crystal; case; functional; remark; result
oxygen vacancy with incorporated nitrogen near the interface between amorphous HfO₂ and the amorphous InGa₃Zn₂O₈ beneath it; distance from interface 1 into the amorphous InGa₃Zn₂O₈: 0.7 Å; HSE06; one site in one model; "net spin magnetic moment in charge state +5 0.00 μ_B; shortest bond length of the N atom, to O, charge state +5 1.211 angstrom; atomic charge of N in the intrinsic atomic orbital basis, charge state +5 0.26 e"
near-interface O vacancy with 2 N substituting for 2 adjacent O in model 2 of a-SiO₂ on a-InGaZnO₄; distance from interface 1 into the amorphous InGaZnO₄: 3.2 Å; HSE06; "one site in one model; involves a charge at which two N have bonded as N2 or its anion; the defect moves or rebonds away from this site"; "net spin magnetic moment in charge state +5 1 μ_B; maximum Hirshfeld spin moment on a single atom (N), charge state +5 0.42 μ_B"
one F guest atom on suspended monolayer graphene with a V_2 vacancy in which the 4 rim carbons are replaced by O; permeation TS; rev-vdW-DF2 on r2SCAN+rVV10 geometries; the spin state depends on the k-mesh; total magnetic moment μ_tot (spin contribution) 0.34 μ_B
interstitial H atom near the interface of a HfO₂ layer on Ge(001); 1.2 Å into the Ge from interface 2, the lower (001) face of Ge against HfO2, bonded to 1 O at charge +1, bonded to 1 O at charge -1; HSE06; one site in one model; "net spin magnetic moment in charge state 0 1 μ_B; shortest bond length of the H atom, to Ge, charge state 0 1.544 angstrom; atomic charge of H in the intrinsic atomic orbital basis, charge state 0 -0.04 e; maximum Hirshfeld spin moment on a single atom (Ge), charge state 0 0.24 μ_B"
an O vacancy near the interface of amorphous Al2O3 on SnO(001); 4.9 Å into the amorphous Al2O3 from interface 2, at a site bonded to 3 Al; HSE06+D3(BJ); one site in one model; "net spin magnetic moment in charge state 0 0.00 μ_B; R_min(Al-Al) across the vacancy (charge 0) 2.85 angstrom"
interstitial H near the interface of Si4O5N2 on Si(001); 1.3 Å into the Si from interface 1, bonded to 1 N at charge +1, bonded to 1 Si at charge -1; HSE06; "one site in one model; its rebonding leaves an atom further out short of a bond"; "net spin magnetic moment in charge state 0 1 μ_B; shortest bond length of the H atom, to Si, charge state 0 1.505 angstrom; atomic charge of H in the intrinsic atomic orbital basis, charge state 0 -0.17 e; maximum Hirshfeld spin moment on a single atom (Si), charge state 0 0.50 μ_B"
O interstitial near the m-HfO₂(001)/a-SiO₂ interface; 2.1 Å into the monoclinic HfO2 from interface 1, bonded to 1 O at charge +2, bonded to 1 Hf + 2 Si at charge -2; HSE06; one site in one model; "net spin magnetic moment in charge state -1 1 μ_B; shortest bond length of the O atom, to Hf, charge state -1 2.118 angstrom; atomic charge of O in the intrinsic atomic orbital basis, charge state -1 -0.59 e; maximum Hirshfeld spin moment on a single atom (O), charge state -1 0.50 μ_B"
one Cl atom on free-standing graphene with a V_6 pore formed by removing one hexagonal ring; position: landing site; rev-vdW-DF2 on r2SCAN+rVV10 geometries; -; "total magnetic moment μ_tot (spin contribution) 1 μ_B; magnitude of the largest atomic moment opposing the main one, in its PAW sphere 0.50 μ_B; largest magnitude among the atomic moments, PAW sphere 0.51 μ_B"
an N dangling bond (backed by two Si and one Ga) with added F near the interface of Si3N4 on the polar faces of Al0.25Ga0.75N; 1.1 Å into the amorphous Si3N4 from interface 1, the metal face, (0001), of Al0.25Ga0.75N against Si3N4; HSE06; one site in one model; "net spin magnetic moment in charge state +1 1 μ_B; shortest bond length of the F atom, to N, charge state +1 1.454 angstrom; atomic charge of F in the intrinsic atomic orbital basis, charge state +1 -0.23 e; maximum Hirshfeld spin moment on a single atom (N), charge state +1 0.63 μ_B"
a Si dangling bond (backed by two Si and one O) with added F near the interface of HfO2/SiO2 on Si(001) (model 2); 0.6 Å into the Si from interface 1, the upper (001) face of Si against SiO2; HSE06; one site in one model; "net spin magnetic moment in charge state 0 0.00 μ_B; shortest bond length of the F atom, to Si, charge state 0 1.600 angstrom; atomic charge of F in the intrinsic atomic orbital basis, charge state 0 -0.54 e"
Si on Ga's site with added H near the interface of SiO2 on the polar faces of GaN; 3.3 Å from the SiO₂/Ga-face GaN(0001) interface (interface 1), on the GaN side; HSE06; "one site in one model; its depth differs with its charge"; "net spin magnetic moment in charge state +1 1 μ_B; maximum Hirshfeld spin moment on a single atom (Ga), charge state +1 0.48 μ_B"
Al≡Si3 in place of •C≡Si3 near the {0001} 4H-SiC–SiO₂ interface; d = 0.9 Å into 4H-SiC, interface 2: SiO₂/C-face 4H-SiC(0001̄); HSE06; "one site in one model; its depth differs with its charge"; "net spin magnetic moment in charge state -1 1 μ_B; shortest bond length of the Al atom, to Si, charge state -1 2.317 angstrom; atomic charge of Al in the intrinsic atomic orbital basis, charge state -1 -0.08 e; maximum Hirshfeld spin moment on a single atom (Al), charge state -1 0.47 μ_B"